Calculations on CaF2-type nickel disilicide with PW91 yield a density of states within about 0.2 eV of the Fermi level of 0.295 states/eV per atom and a mean Fermi velocity of 6.732 10⁵ m/s.